First-principles data

Crystal; Symmetry; Functional; K 3p orbital occupancy per atom; Mean energy of the filled potassium 3p states measured from the valence band edge [eV]; La 5d orbital occupancy per atom; Mean energy of the filled lanthanum 5d states measured from the valence band edge [eV]; La 4f orbital occupancy per atom; Mean energy of the filled lanthanum 4f states measured from the valence band edge [eV]
NbLa2KO6; C2/m, #12; DFT (r2SCAN); 5.9; -12.00; 1.1; -2.02; 0.2; -0.98